First-principles data

bare (100) face of TiN, reaction MoCl5 → MoCl4* + Cl* at a full inhibitor layer of diethyl disulfide (bound by Et2S2 → 2 C2H5S*; 2.8 per nm²), cell footprint 1.78 nm², gas pressure set to 10 Pa by transition-state theory on rev-vdW-DF2//r2SCAN+rVV10 (remark: not checked against measurements; from a constrained structure, not a true saddle; its electronic state is in doubt; other bonds change too; the adsorbed precursor is ionized, so this holds only at about one per cell; the product can fall back, so it assumes a further step that takes 1 s; the top may be a constrained point on the way into the layer; with estimated vibrations) -> log10(r<sub>net</sub> / s⁻¹) per site at 250 °C, competing reactions neglected -2.7, log10(r<sub>net</sub> / s⁻¹) per site at 400 °C, competing reactions neglected -5.5, log10(r<sub>net</sub> / s⁻¹) per site at 550 °C, competing reactions neglected -7.2
amorphous HfO2 with 6.7 OH per nm², reaction O-H* + Hf(MeCp)2Me2 → O-Hf(MeCp)2Me* + CH4 (Hf(MeCp)2Me2 = dimethylbis(methylcyclopentadienyl)hafnium) at a full inhibitor layer of acetylacetone (enol) (bound by Hacac + OH* → C5H7O2* + H2O; 3.3 per nm²), less one molecule per cell,, 1.19 nm² cell, gas at 10 Pa by transition-state theory on ωB97M-V//r2SCAN+rVV10 (remark: not checked against measurements; a surface atom is drawn up, over an unknown barrier; an unconfirmed saddle; one patch of a glass that a learned potential made; with estimated vibrations) -> log10(r<sub>net</sub> / s⁻¹) per site at 150 °C, competing reactions neglected -18.2, log10(r<sub>net</sub> / s⁻¹) per site at 250 °C, competing reactions neglected -15.4, log10(r<sub>net</sub> / s⁻¹) per site at 350 °C, competing reactions neglected -13.4
clean Ru(0001), reaction SiC2H5Cl2* → SiCH3Cl* + CH2* + Cl* at a full inhibitor layer of dichlorodimethylsilane (bound by SiMe2Cl2 → SiC2H5Cl2* + ½ H2; 2.5 per nm²), lateral cell area: 1.57 nm² by transition-state theory on rev-vdW-DF2//r2SCAN+rVV10 (remark: r2SCAN+rVV10 missed its lab check on layers' densities and losses; faster ways of decomposing weren't searched; for a layer that isn't crowded; no saddle was found; other bonds change too; some of the layer's molecules broke further as it was packed; the product can fall back, so it assumes a further step that takes 1 s; the products may lie far above their lowest places; with estimated vibrations) -> log10(r<sub>net</sub> / s⁻¹) per site at 150 °C, competing reactions neglected 12.9, log10(r<sub>net</sub> / s⁻¹) per site at 250 °C, competing reactions neglected 12.1, log10(r<sub>net</sub> / s⁻¹) per site at 350 °C, competing reactions neglected 10.2, log10(r<sub>net</sub> / s⁻¹) per site at 450 °C, competing reactions neglected 8.8
amorphous SiO<sub>2</sub> surface with an OH density of 4.1 nm⁻², reaction O-[C5H10F3Si]* + MoO2Cl2 → O-MoOCl2(O[C5H10F3Si])* at a full inhibitor layer of (dimethylamino)dimethyl(3,3,3-trifluoropropyl)silane (bound by SiMe2(C2H4CF3)(NMe2) + H* → SiC5H10F3* + C2H7N; 2.1 per nm²), cell footprint 1.45 nm², gas pressure set to 10 Pa by transition-state theory on HSE06-D3(BJ)//r2SCAN+rVV10 (remark: not checked against measurements; an unconfirmed saddle; one patch of a glass that a learned potential made; the product can fall back, so it assumes a further step that takes 1 s; the slab has a lower form; with estimated vibrations) -> log10(r<sub>net</sub> / s⁻¹) per site at 250 °C, competing reactions neglected -16.2, log10(r<sub>net</sub> / s⁻¹) per site at 400 °C, competing reactions neglected -12.9, log10(r<sub>net</sub> / s⁻¹) per site at 550 °C, competing reactions neglected -12.5
clean Cu(111), reaction [C6H6N]* + Si2Cl6 → Cl* + [C6H6N]Si(SiCl3)Cl2 at a full inhibitor layer of aniline (bound by aniline → C6H6N* + ½ H2; 5.4 per nm²), cell footprint 1.48 nm², gas pressure set to 10 Pa by transition-state theory on rev-vdW-DF2//r2SCAN+rVV10 (remark: not checked against measurements; a higher saddle may lie on the way; a surface atom is drawn up, over an unknown barrier; an inhibitor lifts off the surface, over an unknown barrier; an unconfirmed saddle; with estimated vibrations) -> log10(r<sub>net</sub> / s⁻¹) per site at 250 °C, competing reactions neglected -12.7, log10(r<sub>net</sub> / s⁻¹) per site at 400 °C, competing reactions neglected -9.9, log10(r<sub>net</sub> / s⁻¹) per site at 550 °C, competing reactions neglected -8.1
clean Mo(110), reaction [C6H6N]* + Si(OH)(OtBu)3 → OH* + [C6H6N]Si(OtBu)3* (Si(OH)(OtBu)3 = tris(tert-butoxy)(hydroxy)silane) at a full inhibitor layer of aniline (bound by aniline → C6H6N* + ½ H2; 2.6 per nm²), less one molecule per cell,, cell footprint 1.54 nm², gas pressure set to 10 Pa by transition-state theory on optB88-vdW//r2SCAN+rVV10 (remark: not checked against measurements; the product can fall back, so it assumes a further step that takes 1 s; with estimated vibrations) -> log10(r<sub>net</sub> / s⁻¹) per site at 150 °C, competing reactions neglected -3.3, log10(r<sub>net</sub> / s⁻¹) per site at 250 °C, competing reactions neglected -2.8, log10(r<sub>net</sub> / s⁻¹) per site at 350 °C, competing reactions neglected -4.9
Ru(chd)(CO)<sub>3</sub>-dosed a-Al<sub>2</sub>O<sub>3</sub>, 7.2 OH/nm², i.e. Ru(chd)(CO)<sub>3</sub> → Ru(chd)(CO)<sub>2</sub>* + CO, reaction Ru(chd)(CO)2* + H2 → Ru(chd)(CO)2(H2) (which leaves the surface), cell footprint 1.11 nm², gas pressure set to 10 Pa by transition-state theory on optB88-vdW//r2SCAN+rVV10 (remark: not checked against measurements; one patch of a glass that a learned potential made; the saddle may be that of another motion; the slab has a lower form) -> log10(r<sub>net</sub> / s⁻¹) per site at 150 °C, competing reactions neglected -4.1, log10(r<sub>net</sub> / s⁻¹) per site at 250 °C, competing reactions neglected -2.0, log10(r<sub>net</sub> / s⁻¹) per site at 350 °C, competing reactions neglected -0.9, log10(r<sub>net</sub> / s⁻¹) per site at 450 °C, competing reactions neglected -0.1
amorphous WO<sub>3</sub> with 4.1 × 10¹⁴ OH/cm² (model of W native oxide), reaction O-H* + HfCl4 → O-HfCl3* + HCl at a full inhibitor layer of trimethoxy(propyl)silane (bound by Si(nPr)(OMe)3 + H* → SiC5H13O2* + CH4O; 2.0 per nm²), less one molecule per cell,, cell footprint 1.46 nm², gas pressure set to 10 Pa by transition-state theory on r2SCAN+rVV10 (remark: not checked against measurements; an unconfirmed saddle; one patch of a glass that a learned potential made; other bonds change too; with estimated vibrations) -> log10(r<sub>net</sub> / s⁻¹) per site at 150 °C, competing reactions neglected -2.7, log10(r<sub>net</sub> / s⁻¹) per site at 250 °C, competing reactions neglected 0.3, log10(r<sub>net</sub> / s⁻¹) per site at 350 °C, competing reactions neglected 1.5
β-Si<sub>3</sub>N<sub>4</sub>(0001) surface terminated with 6.0 Si-H and 6.0 NH groups per nm², reaction N-H* + HfCp(NMe2)3 → N-Hf(C5H5)(NMe2)2* + HNMe2 (HfCp(NMe2)3 = (cyclopentadienyl)tris(dimethylamido)hafnium), cell footprint 1.50 nm², gas pressure set to 10 Pa by transition-state theory on HSE06-D3(BJ)//r2SCAN+rVV10 (remark: r2SCAN+rVV10 missed its lab check on sticking probabilities) -> log10(r<sub>net</sub> / s⁻¹) per site at 150 °C, competing reactions neglected -14.2, log10(r<sub>net</sub> / s⁻¹) per site at 250 °C, competing reactions neglected -12.6, log10(r<sub>net</sub> / s⁻¹) per site at 350 °C, competing reactions neglected -11.4, log10(r<sub>net</sub> / s⁻¹) per site at 450 °C, competing reactions neglected -10.6
clean W(110), reaction [C6H5N]H* + MoOCl4 → [C6H5N]MoCl4(OH)* at a full inhibitor layer of aniline (bound by aniline → C6H6N* + ½ H2; 2.7 per nm²), cell footprint 1.48 nm², gas pressure set to 10 Pa by transition-state theory on r2SCAN+rVV10 (remark: not checked against measurements; the product can fall back, so it assumes a further step that takes 1 s; with estimated vibrations) -> log10(r<sub>net</sub> / s⁻¹) per site at 250 °C, competing reactions neglected -8.0, log10(r<sub>net</sub> / s⁻¹) per site at 400 °C, competing reactions neglected -6.2, log10(r<sub>net</sub> / s⁻¹) per site at 550 °C, competing reactions neglected -5.1
(110) face of silicon in which every outermost atom carries one hydrogen atom, reaction MoOCl4 → MoOCl3* + Cl* (opening one of the surface's Si-Si bonds), cell footprint 1.25 nm², gas pressure set to 10 Pa by transition-state theory on HSE06-D3(BJ)//r2SCAN+rVV10 (remark: r2SCAN+rVV10 missed its lab check on sticking probabilities; a higher saddle may lie on the way; a spin crossing wasn't calculated; a structure isn't fully relaxed; an approximate top, which may be no true saddle; an electron probably moves on adsorption; its electronic state is in doubt; the path runs on past a lower product; the product can fall back, so it assumes a further step that takes 1 s) -> log10(r<sub>net</sub> / s⁻¹) per site at 150 °C, competing reactions neglected -14.0, log10(r<sub>net</sub> / s⁻¹) per site at 250 °C, competing reactions neglected -13.8, log10(r<sub>net</sub> / s⁻¹) per site at 350 °C, competing reactions neglected -13.6, log10(r<sub>net</sub> / s⁻¹) per site at 450 °C, competing reactions neglected -13.5
w-CoO(0001) with a bridging OH density of 5.7 × 10¹⁴ cm⁻² (Co native oxide model), reaction C6H11* + H2O → C6H12O + H* at a full inhibitor layer of 3-hexyne (bound by hexyne + H* → C6H11*; 2.8 per nm²), cell footprint 1.40 nm², gas pressure set to 10 Pa by transition-state theory on HSE06-D3(BJ)//r2SCAN+rVV10 (remark: r2SCAN+rVV10 missed its lab check on layers' densities and losses; a higher saddle may lie on the way; a lower path may exist; includes a rearrangement of the surface; with estimated vibrations) -> log10(r<sub>net</sub> / s⁻¹) per site at 150 °C, competing reactions neglected -17.2, log10(r<sub>net</sub> / s⁻¹) per site at 250 °C, competing reactions neglected -13.8, log10(r<sub>net</sub> / s⁻¹) per site at 350 °C, competing reactions neglected -11.4, log10(r<sub>net</sub> / s⁻¹) per site at 450 °C, competing reactions neglected -9.7